{"compound": "Mg5CuO6", "space_group": "No. 65", "system": "at 5 GPa", "method": "PBEsol", "net magnetization [Bohr magnetons per atom]": 0.04}
{"compound": "La2Cr2SiO9", "space_group": "No. 12", "method": "PBE+U", "net magnetization [Bohr magnetons per atom]": 0.29}
{"compound": "K2InNiP2", "space_group": "No. 64", "method": "PBE", "net magnetization [Bohr magnetons per atom]": 0.00}
{"compound": "Co3Fe", "space_group": "Pm-3m", "method": "MS2", "net magnetization [Bohr magnetons per atom]": 1.97}
{"compound": "FeMn2Ti2O8", "space_group": "Cmce", "method": "PBE+U", "net magnetization [Bohr magnetons per atom]": 0.31}
{"compound": "Mn2SSe", "space_group": "No. 21", "system": "+2.25% [001]/[100] shear strain", "method": "TPSS", "net magnetization [Bohr magnetons per atom]": 0.00}
{"compound": "TiCrI6", "space_group": "R3", "method": "rVV10", "net magnetization [Bohr magnetons per atom]": 0.50}
{"compound": "Co3PtPd8Ni4", "space_group": "No. 160", "system": "at 16 GPa", "method": "PBE", "net magnetization [Bohr magnetons per atom]": 0.67}